Simulation summary

Calculations on monoclinic SrZnF5 [C2/c, #15] with DFT (r2SCAN) yield a largest sphere-integrated spin magnetisation of 0.31 μ_B and an energy by which the best altermagnetic configuration is favored over the best non-altermagnetic one of -9.5 meV per magnetic atom. With DFT (r2SCAN), we obtain for rhombohedral TaW3 [R-3m, #166] a maximum ρλ over the transport axes of 12.3 ×10⁻¹⁶ Ω m². Calculations on orthorhombic ScPdGa2 [Cmcm, #63] with DFT (r2SCAN) yield an imaginary part of the interband dielectric function at 0.5 eV of 40, an imaginary part of the interband dielectric function at 0.75 eV of 25, an imaginary part of the interband dielectric function at 1 eV of 29, an imaginary part of the interband dielectric function at 1.25 eV of 30, an imaginary part of the interband dielectric function at 1.5 eV of 25 and an imaginary part of the interband dielectric function at 2 eV of 20. Calculations on monoclinic BaSrLaBiO6 [Pc, #7] with DFT (r2SCAN) yield a ratio of bulk modulus to shear modulus of 2.44, a vl of 4.96 km/s, a transverse acoustic velocity of 2.55 km/s, an average elastic wave velocity vm of 2.86 km/s, a Debye temperature (ΘD) of 335 K and a theoretical minimum κL of 0.87 W/mK. Calculations on RbYMnSe3 [Cmcm] with hybrid DFT (HSE06) yield a theoretical minimum vertical gap between the valence and conduction bands of 3.02 eV. Calculations on tetragonal ordered Ba0.5Sr0.5RhGe [P4mm, #99] with r2SCAN+rVV10 yield a Ba 5d partial density of states at the Fermi level per eV per Ba atom of 0.76, a Sr 4d partial density of states at the Fermi level per eV per Sr atom of 0.56, a Rh 4d partial density of states at the Fermi level per eV per Rh atom of 0.29, a Ge 4s partial density of states at the Fermi level per eV per Ge atom of 0.056 and a Ge 4p partial density of states at the Fermi level per eV per Ge atom of 0.26. With DFT (r2SCAN), we obtain for orthorhombic Ba3V2N4 [Imma, #74] a theoretical electronic band gap of 0.00 eV. With DFT (r2SCAN), we obtain for BaSn4(PO4)6 [R-3] a me* (DOS) of 0.55 m0, a NC (300 K) of 1e+19 cm⁻³, a ΔE to next CB of 0.67 eV, a hole effective mass of 21 m0, a hole density-of-states effective mass of 21 m0 and an effective DOS Nv (T = 300 K) of 2.4e+21 cm⁻³. Calculations on Na3Al(BO3)2 [P-3m1] with DFT (r2SCAN) yield an effective mass of electrons of 0.55 m0. With DFT (r2SCAN), we obtain for tetragonal ordered CoGa0.8Al0.2 [P4/mmm, #123] a cell volume per atom of 11.6 A^3/atom. With r2SCAN+U, we obtain for Sr2CrAmO6 [P21/c] a me*[010] of 2.7 m0, an electron mass 17° off the a-axis of 2.8 m0 and a me* (17° from c*) of 2.9 m0. With DFT (r2SCAN), we obtain for triclinic Ac2AgPuO8 [P-1, #2] a n(Pu 6d) per atom summed over filled states of 1.5, a Pu 6d-band center vs. VBM (occupied states) of -3.71 eV, a n(Pu 5f) per atom summed over filled states of 4.8, a Pu 5f-band center vs. VBM (occupied states) of -1.98 eV, a n(O 2p) per atom summed over filled states of 4.6 and an O 2p-band center vs. VBM (occupied states) of -2.12 eV.